DFT results

Q: What does transition-state theory on HSE06-D3(BJ)//r2SCAN+rVV10 give for Si(NCO)4 adsorbed on a full inhibitor layer of (dimethylamino)trimethylsilane (bound by SiMe3(NMe2) + H* → SiC3H9* + C2H7N; 2.8 per nm²), less one molecule per cell, on a-SiO2 (4.1 OH/nm²) (in-plane cell area 1.45 nm²) (remark: not checked against measurements; one patch of a glass that a learned potential made; the slab has a lower form; with estimated vibrations)?
A: The Arrhenius activation energy E_a,des for desorption of the intact molecule, T = 250 °C is 0.81 eV, the log10 of the molecular desorption rate constant in s⁻¹ at 150 °C is 8.1, the log10 of the molecular desorption rate constant in s⁻¹ at 250 °C is 10.0 and the log10 of the molecular desorption rate constant in s⁻¹ at 350 °C is 11.2.

Q: What does r2SCAN+rVV10 give for H2 adsorbed on a-HfO2 (6.7 OH/nm²) bearing O-Ru(EtCp)* formed by O-H* + Ru(EtCp)(NC4H4) → O-Ru(EtCp)* + C4H4NH (in-plane cell area 1.19 nm²) (remark: one patch of a glass that a learned potential made)?
A: The nearest-neighbor distance from the molecule's H to surface O is 2.49 Å and the q_Bader of the adsorbed molecule is 0.00 e.

Q: What does transition-state theory on optB88-vdW//r2SCAN+rVV10 give for the reaction [C7H18NSi]* + Ru(EtCp)2 → EtCp* + [C7H18NSi]Ru(EtCp)* (Ru(EtCp)2 = bis(ethylcyclopentadienyl)ruthenium) at a full inhibitor layer of (diethylamino)trimethylsilane (bound by SiMe3(NEt2) → SiC7H18N* + ½ H2; 1.9 per nm²) on bare Ru(0001) surface (1.57 nm² supercell, gas pressure 10 Pa) (remark: not checked against measurements; from a constrained structure, not a true saddle; with estimated vibrations)?
A: The base-10 logarithm of the unimolecular rate constant from the adsorbed state in s⁻¹ at 250 °C is -33.5.

Task: estimate the transition-state theory on rev-vdW-DF2//r2SCAN+rVV10 result for the reaction O-H* + Hf(OtBu)4 → O-Hf(OtBu)3* + tBuOH (Hf(OtBu)4 = tetrakis(tert-butoxo)hafnium) on TiN(111), with a full layer of O in the places of the next N, and H on one O in three (1.62 nm² cell, gas at 10 Pa) (remark: this method missed its lab check on sticking probabilities; a lower, reacted state exists; no saddle was found).
Answer: log10 of the reactive sticking probability at 250 °C -1.8

Q: What does transition-state theory on rev-vdW-DF2//r2SCAN+rVV10 give for the reaction [C4H9S]* + Hf(NMe2)4 → NMe2* + [C4H9S]Hf(NMe2)3 (Hf(NMe2)4 = tetrakis(dimethylamido)hafnium) at a full inhibitor layer of butanethiol (bound by BuSH → C4H9S* + ½ H2; 5.3 per nm²), less one molecule per cell, on W(110), with half a layer of O in threefold hollows (2×1) (1.70 nm² cell, gas at 10 Pa) (remark: not checked against measurements; from a constrained structure, not a true saddle; the reference layer relaxed to a lower form; with estimated vibrations)?
A: The base-10 logarithm of the unimolecular rate constant from the adsorbed state in s⁻¹ at 250 °C is -24.9.